Computed values

With HSE06, we obtain for V3Mo3Sn2 in R-3 (2 + 2 superlattice) a theoretical band gap of 0.0 eV. With LDA, we obtain for HfRh2P2 in P-3m1 a theoretical band gap of 0.0 eV. Calculations on TiSiO4 in I41md with rSCAN yield a theoretical band gap of 2.0 eV. Calculations on CeSnO4 in R-3m (2 + 2 superlattice) with HSE06 yield a theoretical band gap of 2.8 eV. Calculations on HfTiW4N2 in P4mm (1 + 1 superlattice) with HSEsol yield a theoretical band gap of 0.0 eV. With LDA, we obtain for a sheet of MnSeTe (two layers, parallel, Se over Mn) a theoretical band gap of 0.0 eV. Calculations on Cr4Ga in #87 with PBEsol yield a theoretical band gap of 0.0 eV. With MS0, we obtain for Hf2OsIn3 in #194 a theoretical band gap of 0.0 eV. Calculations on CoIrAl2 in #123 ((3,3) superlattice) with HSE06 yield a theoretical band gap of 0.0 eV. With PBEsol, we obtain for Li2RuIrNi2Ga2 in #115 ((1,1) superlattice) a theoretical band gap of 0.0 eV. With LAK, we obtain for SrCaAu2Bi2 in #156 ((2,2) superlattice) a theoretical band gap of 0.0 eV. Calculations on Zn2In2As2SeS in Pm (2 + 2 superlattice) with r2SCAN yield a theoretical band gap of 0.6 eV. With r2SCAN-L, we obtain for Na2ZnFeF6 in #12 ((1,1) superlattice) a theoretical band gap of 0.6 eV. Calculations on a sheet of TaSe2 (two layers, parallel, Se over Ta) with vdW-DF3-opt2 yield a theoretical band gap of 0.0 eV. With WC, we obtain for MnFe2Si in #123 a theoretical band gap of 0.0 eV. Calculations on MgZnC2N4 in #166 ((1,1) superlattice) with HSE06 yield a theoretical band gap of 4.2 eV. With PBEsol, we obtain for MoRh2Al3 in #123 a theoretical band gap of 0.0 eV. With PBEsol, we obtain for ZrRu2SiGe in P4/mmm (1 + 1 superlattice) a theoretical band gap of 0.0 eV. Calculations on Ag2SnAsSe2S2 in P1 (2 + 2 superlattice) with PBEsol yield a theoretical band gap of 0.0 eV. Calculations on BaZn2Bi2 in #139 with r2SCAN yield a theoretical band gap of 0.0 eV. With HSE06, we obtain for SnPbSb2O4ICl in #38 ((1,1) superlattice) a theoretical band gap of 2.6 eV. Calculations on Sr2Y2O4IBr in #99 ((1,1) superlattice) with DD-r2SCANH yield a theoretical band gap of 4.9 eV. Calculations on bcc Cr with PBEsol yield a theoretical band gap of 0.0 eV. Experimentally, it has a band gap of 0 eV (bcc, a metal, no gap). With HSE06, we obtain for HfZrZnN in #12 ((2,2) superlattice) a theoretical band gap of 0.0 eV. With HSE06+D3, we obtain for a two-dimensional (2D) nanosheet of LuOBr (bilayer, 180° twist, Br on top of O) a theoretical band gap of 5.2 eV. Calculations on Ti3Ge in #223 with HSE06 yield a theoretical band gap of 0.0 eV. Calculations on Mo2CoNi in #139 with PBEsol yield a theoretical band gap of 0.0 eV. With r2SCAN, we obtain for Hf3Ti3Al2 in #25 ((1,1) superlattice) a theoretical band gap of 0.0 eV. With PBEsol, we obtain for MgZn3Hg2Te2Se4 in #8 a theoretical band gap of 0.2 eV. With HSE06, we obtain for Ba2Ca2SeSTe2 in #6 ((1,1) superlattice) a theoretical band gap of 2.2 eV. With TPSS, we obtain for Ag4Au2InSn in #156 ((2,2) superlattice) a theoretical band gap of 0.0 eV. Calculations on LaYCd6 in #123 ((1,1) superlattice) with AM05 yield a theoretical band gap of 0.0 eV.